[r2SCAN meta-GGA] N occupying the oxygen site in amorphous 1:1:2 In-Ga-Zn oxide, charge +1, as N bonded to an O, with O bonded to Zn at 1.99 Å, In at 2.36 Å, and N bonded to Zn at 1.94 Å, Ga at 1.95 Å, Zn at 1.98 Å (remark: a learned potential made the glass; the holes would rather be in the valence band): d(O–N) = 1.537 Å, maximum harmonic wavenumber ν̃_max of the defect atoms, host held fixed = 722 cm⁻¹, QTAIM charge of that O atom = -0.89 e, QTAIM charge of that N atom = -0.90 e
[r2SCAN meta-GGA] N occupying the oxygen site in amorphous 2:3:1 In-Ga-Zn oxide, charge +1, as N bonded to an O, with O bonded to In at 2.14 Å, In at 2.21 Å, and N bonded to Ga at 1.89 Å, Ga at 1.95 Å, In at 2.23 Å (remark: a learned potential made the glass): d(O–N) = 1.498 Å, maximum harmonic wavenumber ν̃_max of the defect atoms, host held fixed = 843 cm⁻¹, QTAIM charge of that O atom = -0.87 e, QTAIM charge of that N atom = -0.93 e
[r2SCAN meta-GGA] N on O's site in amorphous In-Ga-Zn oxide (In:Ga:Zn = 1:2:1), charge +1, as N bonded to an O, with O bonded to Zn at 2.02 Å, In at 2.11 Å, and N bonded to Ga at 1.95 Å, Ga at 2.06 Å, Zn at 2.08 Å (remark: a learned potential made the glass): d(O–N) = 1.514 Å, maximum harmonic wavenumber ν̃_max of the defect atoms, host held fixed = 821 cm⁻¹, QTAIM charge of that O atom = -0.89 e, QTAIM charge of that N atom = -0.92 e
[r2SCAN meta-GGA] N on O's site in amorphous In-Zn oxide (In:Zn = 5:1), charge +1, as N bonded to an O, with O bonded to In at 2.06 Å, In at 2.46 Å, and N bonded to Zn at 1.93 Å, Zn at 1.96 Å, In at 2.18 Å (remark: a learned potential made the glass; in a larger cell the conduction band may take its electrons): d(O–N) = 1.516 Å, maximum harmonic wavenumber ν̃_max of the defect atoms, host held fixed = 784 cm⁻¹, QTAIM charge of that O atom = -0.86 e, QTAIM charge of that N atom = -0.89 e
[r2SCAN meta-GGA] N on O's site in amorphous InGaZnO4 (cooled at 3 K/ps), charge +1, as N bonded to an O, with O bonded to In at 2.13 Å, Zn at 2.41 Å, and N bonded to Ga at 1.85 Å, Zn at 2.00 Å, In at 2.12 Å (remark: a learned potential made the glass): d(O–N) = 1.502 Å, maximum harmonic wavenumber ν̃_max of the defect atoms, host held fixed = 794 cm⁻¹, QTAIM charge of that O atom = -0.83 e, QTAIM charge of that N atom = -0.91 e
[r2SCAN meta-GGA] N occupying the oxygen site in amorphous 2:1:3 In-Ga-Zn oxide, charge +1, as N bonded to an O, with O bonded to Ga at 2.00 Å, Zn at 2.02 Å, and N bonded to Zn at 1.94 Å, Zn at 1.97 Å, In at 2.13 Å (remark: a learned potential made the glass): d(O–N) = 1.514 Å, maximum harmonic wavenumber ν̃_max of the defect atoms, host held fixed = 796 cm⁻¹, QTAIM charge of that O atom = -0.91 e, QTAIM charge of that N atom = -0.86 e
[r2SCAN meta-GGA] N occupying the oxygen site in amorphous 2:2:1 In-Ga-Zn oxide, charge +1, as N bonded to an O, with O bonded to In at 2.10 Å, Ga at 2.18 Å, In at 2.48 Å, and N bonded to Ga at 1.88 Å, Ga at 1.94 Å, Zn at 1.98 Å (remark: a learned potential made the glass): d(O–N) = 1.566 Å, maximum harmonic wavenumber ν̃_max of the defect atoms, host held fixed = 763 cm⁻¹, QTAIM charge of that O atom = -0.92 e, QTAIM charge of that N atom = -0.94 e
[r2SCAN meta-GGA] N on O's site in amorphous In-Ga-Zn oxide (In:Ga:Zn = 4:1:1), charge +1, as N bonded to an O, with O bonded to In at 2.16 Å, Zn at 2.21 Å, In at 2.27 Å, and N bonded to Ga at 1.95 Å, In at 2.15 Å, In at 2.32 Å (remark: a learned potential made the glass): d(O–N) = 1.519 Å, maximum harmonic wavenumber ν̃_max of the defect atoms, host held fixed = 802 cm⁻¹, QTAIM charge of that O atom = -0.89 e, QTAIM charge of that N atom = -0.90 e
[r2SCAN meta-GGA] amorphous indium zinc oxide (1:2 In:Zn) with one O replaced by N, charge +1, as N bonded to an O, with O bonded to Zn at 2.01 Å, In at 2.15 Å, Zn at 2.25 Å, In at 2.65 Å, and N bonded to Zn at 2.02 Å, In at 2.17 Å, In at 2.34 Å (remark: a learned potential made the glass): d(O–N) = 1.553 Å, maximum harmonic wavenumber ν̃_max of the defect atoms, host held fixed = 710 cm⁻¹, QTAIM charge of that O atom = -0.93 e, QTAIM charge of that N atom = -0.87 e
[r2SCAN meta-GGA] N occupying the oxygen site in amorphous 3:1:1 In-Ga-Zn oxide, charge +1, as N bonded to an O, with O bonded to In at 2.17 Å, In at 2.29 Å, and N bonded to Ga at 1.92 Å, In at 2.09 Å, In at 2.11 Å (remark: a learned potential made the glass): d(O–N) = 1.529 Å, maximum harmonic wavenumber ν̃_max of the defect atoms, host held fixed = 775 cm⁻¹, QTAIM charge of that O atom = -0.89 e, QTAIM charge of that N atom = -0.89 e
[r2SCAN meta-GGA] N occupying the oxygen site in amorphous 5:1:3 In-Ga-Zn oxide, charge +1, as N bonded to an O, with O bonded to In at 2.11 Å, In at 2.57 Å, and N bonded to Zn at 1.97 Å, Ga at 1.97 Å, Zn at 1.97 Å (remark: a learned potential made the glass): d(O–N) = 1.538 Å, maximum harmonic wavenumber ν̃_max of the defect atoms, host held fixed = 737 cm⁻¹, QTAIM charge of that O atom = -0.86 e, QTAIM charge of that N atom = -0.92 e
[r2SCAN meta-GGA] N occupying the oxygen site in amorphous 1:1:4 In-Ga-Zn oxide, charge +1, as N bonded to an O, with O bonded to Ga at 1.91 Å, In at 2.22 Å, and N bonded to Zn at 1.92 Å, Zn at 1.99 Å, In at 2.17 Å (remark: a learned potential made the glass): d(O–N) = 1.508 Å, maximum harmonic wavenumber ν̃_max of the defect atoms, host held fixed = 802 cm⁻¹, QTAIM charge of that O atom = -0.90 e, QTAIM charge of that N atom = -0.84 e